r2SCAN+rVV10//rev-vdW-DF2 run on reaction HCOOH* + F* → HCOO* + HF* on the Ru(0001) surface (remark: not checked against measurements) finished: reaction energy (each species adsorbed separately) = -0.28 eV
optB88-vdW//r2SCAN+rVV10 run on clean Mo(110), reaction [C5H7O2]* + Mo(CO)6 → [C5H7O2]Mo(CO)5* + CO at a full inhibitor layer of acetylacetone (enol) (bound by Hacac → C5H7O2* + ½ H2; 3.3 per nm²), 1.54 nm² cell (remark: not checked against measurements) finished: reaction energy (from the separated reactants to the adsorbed products) = 0.93 eV, reaction energy (from the separated reactants to the separated products) = 0.96 eV